Simulation summary

With r2SCAN meta-GGA, we obtain for In2Al4N5Sb (space group P3m1) a density of states within about 0.4 eV of the Fermi level of 0.104 states/eV per atom.
Calculations on tetragonal Al4Au4PdNi3Pt4 (space group I4mm) with DFT-LDA yield a density of states within about 0.4 eV of the Fermi level of 0.361 states/eV per atom.
Calculations on Y2Zn17 (space group R-3m) with DFT-LDA yield a density of states within about 0.4 eV of the Fermi level of 0.241 states/eV per atom.
Calculations on PtSSe (space group P3m1) (+1% uniaxial strain along [11-20]) with rev-vdW-DF2 yield a density of states within about 0.4 eV of the Fermi level of 0.264 states/eV per atom, an energy relative to the unstrained cell of 0.810 meV/atom and a uniaxial stress, positive in tension of 1.303 GPa.
Calculations on Co3Pd5 (space group P2/m) with HSE06 hybrid DFT (remark: not the ground state) yield a density of states within about 0.4 eV of the Fermi level of 0.331 states/eV per atom and a largest spin moment on one atom of 2.558 μB.
With DFT (PBEsol), we obtain for Pd4Mg3Al (space group Im-3m) a density of states within about 0.4 eV of the Fermi level of 0.368 states/eV per atom.
With DFT (PBEsol), we obtain for LiMgCu12Al2 (space group Imm2) (+1.6% biaxial strain in the (010) plane, other dimensions held) a density of states within about 0.4 eV of the Fermi level of 0.278 states/eV per atom, an energy relative to the unstrained cell of 5.726 meV/atom and a mean in-plane stress, positive in tension of 4.603 GPa.
With DFT (PBEsol), we obtain for tetragonal Al2CoFe (space group I4_1/amd) a density of states within about 0.4 eV of the Fermi level of 0.775 states/eV per atom, a spin polarisation near the Fermi level of -37.17 %, a shear modulus (Hill average) of 117.7 GPa, a Young's modulus (Hill average) of 293.3 GPa, a highest zone-centre vibration of the computed cell of 407.9 cm⁻¹ and a largest spin moment on one atom of 0.527 μB.
Calculations on cubic yttrium hexaboride (YB6) (space group Pm-3m) with TASK yield a density of states within about 0.4 eV of the Fermi level of 0.113 states/eV per atom.
With HSE06 hybrid DFT, we obtain for tetragonal GaIn5S8 (space group I-4) a density of states within about 0.4 eV of the Fermi level of 0.220 states/eV per atom.
Calculations on tetragonal AlZnFe2 (space group I4/mmm) (FM state) with DFT-LDA yield a density of states within about 0.4 eV of the Fermi level of 0.816 states/eV per atom, a spin polarisation near the Fermi level of -53.02 % and a largest spin moment on one atom of 2.171 μB.
Calculations on Nb7Ni6 (space group R-3m) (-1% uniaxial strain along [1-100]) with DFT (PBEsol) yield a density of states within about 0.4 eV of the Fermi level of 1.002 states/eV per atom, an energy relative to the unstrained cell of 1.311 meV/atom and a uniaxial stress, positive in tension of -2.723 GPa.